First-principles data

r²SCAN run on orthorhombic Cu₂GeSe₃ finished: density of states within about 0.4 eV of the Fermi energy = 0.170 states/eV per atom
r²SCAN run on monoclinic Bi₂Ni₃Se₂ (C2/m, #12), Pt_Ni (site 1 of 3), 1 out of 12 finished: substitution energy E_sub = -0.19 eV
r²SCAN run on PtPb3Bi (P42/mnm), neutral Pb vacancy (4-fold site), 40-atom cell finished: density of states within about 0.4 eV of the Fermi energy = 0.431 states/eV per atom
PET-OMAD-S (machine-learned potential) run on trigonal BiGa₃Sb₂Se₆Te₃ (P31m, #157) (remark: doubtful: it includes the strain energy of another functional's geometry) finished: E_form = -0.29 eV/atom
BEEF-vdW run on orthorhombic AlCo₂YC (Cmcm, #63) finished: density of states within about 0.4 eV of the Fermi energy = 0.626 states/eV per atom
r2SCAN+rVV10 run on monoclinic Mo₂NbTa₄C₇ (Cm, #8), Cr_Mo (site 1 of 2), 1 out of 6 finished: substitution energy E_sub = -0.12 eV
r²SCAN run on hexagonal Fe₂Ge (P6̄2m, #189), Al_Fe (12-fold site), 1 out of 18 (remark: doubtful: the cells may differ in a second way, such as a distortion that only some of them made, so their differences needn't come from the stated change) finished: a = 6.626 Å, c lattice constant = 2.962 Å, mean distance between the dopant and its 12 nearest neighbours = 2.642 Å, relative change in volume per atom = 0.875 %
HISS+SOC run on monoclinic In₅P₃Sb₂ (C2, #5), (100) slab, 9.7 Å thin film finished: computed E_g (direct) = 1.720 eV
GGA-PBEsol run on triclinic Al₂Fe₃Si₃ (P1̄, #2), Se_Si (11-fold site), 1 out of 12 finished: substitution energy E_sub = 2.22 eV
SevenNet-0 (machine-learned potential) run on monoclinic Co₂La₂Ge₂N (C2/m, #12) finished: bulk modulus K = 78 GPa
GGA-PBEsol run on La3Pt2Cu4, (001) film, about 8 Å thick ({10-11} on the underlying hexagonal axes) finished: density of states within about 0.2 eV of the Fermi energy = 0.680 states/eV per atom
HISS run on orthorhombic Ga₅Co₆Hf (Cmmm, #65), (010) slab, 12.2 Å thin film (remark: doubtful) finished: magnetization M = 0.71 μ_B/atom
GGA-PBEsol run on orthorhombic Al₄GaAsSb₄ (Imm2, #44) finished: E_form = -0.16 eV/atom
DFT-LDA run on monoclinic Mn₃K₂S₄ (P2/c, #13), neutral Kᵢ, simulation box of 36 atoms (remark: not the ground state) finished: total spin magnetic moment of the cell = 59 Bohr magnetons, highest spin magnetic moment among all atomic sites = 4.486 Bohr magnetons
r²SCAN run on Hf3TiN4 (Cmmm), neutral Ti vacancy, 32-atom cell finished: density of states within about 0.4 eV of the Fermi energy = 0.294 states/eV per atom
HSE run on tetragonal AgRuY₂C (P4/mmm, #123), Pt_Ag, 1 out of 6 finished: density of states within about 0.4 eV of the Fermi energy = 0.395 states/eV per atom
HSE run on orthorhombic SiO₂ (Cmc2₁, #36) finished: computed maximum bandgap in the neighbourhood of the Fermi energy = 7.302 eV, computed gap between the highest occupied and lowest unoccupied levels = 7.302 eV; vs observed: SiO2 (α-quartz, P3121): band gap = 8.9 eV
vdW-DF-C09 run on tetragonal In₆Co₄Ca (I4̄2m, #121), (001) slab, 9.5 Å thin film (remark: doubtful: it includes the strain energy of another functional's geometry) finished: surface energy σ = 1.52 J m-2
GGA-PBEsol run on In3GaPSb3 (Cm), (010) surface, 8.8 Å film finished: ionization potential (IP) = 4.74 eV
r²SCAN run on monoclinic Sc₄CN (C2/m, #12) finished: a = 10.98 Å, unit cell dimension b = 3.276 Å, c lattice constant = 5.664 Å, calculated density = 3.405 g cm⁻³, mean nearest-neighbour (NN) spacing = 2.248 Å, angle between the a and c axes of the conventional cell = 99.91 °
GGA-PBEsol run on V2GeO6 (C2/m), (100) surface, 20.6 Å film finished: vacuum work function = 5.83 eV
vdW-DF-C09 run on monoclinic Zn₂Pt₂Ti (C2/m, #12), (110) slab, 9.8 Å thin film (remark: doubtful: it includes the strain energy of another functional's geometry) finished: surface energy σ = 2.69 J m-2
r²SCAN run on trirutile V₂WO₆, Mn_V, 1 out of 8 finished: density of states within about 0.4 eV of the Fermi energy = 0.331 states/eV per atom, spin polarisation of the electronic states near the Fermi level = 99.08 %, total spin magnetic moment of the cell = 18 Bohr magnetons, highest spin magnetic moment among all atomic sites = 3.898 Bohr magnetons
MACE-MPA-0 (machine-learned potential) run on monoclinic Hf₅TeSe₇ (Cm, #8) finished: mean atomic volume = 24.3 Å3/atom
r²SCAN run on tetragonal Cd₄BeTe₅ (I4̄, #82), Zn_Cd, 1 out of 12 finished: a = 9.999 Å, c lattice constant = 6.358 Å, mean distance between the dopant and its 4 nearest neighbours = 2.675 Å, relative change in volume per atom = -1.357 %
DFT-LDA run on trigonal Lu₂O₂Se (P3̄m1, #164), (112̄0) slab, 7.4 Å thin film finished: ionization potential (IP) = 4.73 eV
r²SCAN run on tetragonal Cu₈Co (I4/mmm, #139), (001) slab, 3.6 Å thin film (remark: doubtful) finished: density of states within about 0.2 eV of the Fermi energy = 0.396 states/eV per atom
HSE run on rhombohedral SnLiS₂ (R3̄m, #166), (101̄0) slab, 4.3 Å thin film (remark: doubtful: a label or description may not fit the structure that was computed) finished: computed E_g (direct) = 1.714 eV
HSE run on tetragonal Ni₃Sc₂Y (P4/mmm, #123), (110) slab, 9.0 Å thin film finished: density of states within about 0.2 eV of the Fermi energy = 0.450 states/eV per atom
HSE run on monoclinic TiZr₂N₂ (C2/m, #12), (010) slab, 6.9 Å thin film finished: computed bandgap energy = 0.00 eV
HSE run on trigonal AlZnNi₄Hf₂ (P3̄m1, #164), (101̄0) slab, 3.5 Å thin film (remark: doubtful: it includes the strain energy of another functional's geometry) finished: surface energy σ = 2.55 J m-2
HSE12s+SOC run on Ga2AsBi (I-42d), (110) surface, 14.9 Å film finished: ionization potential (IP) = 4.47 eV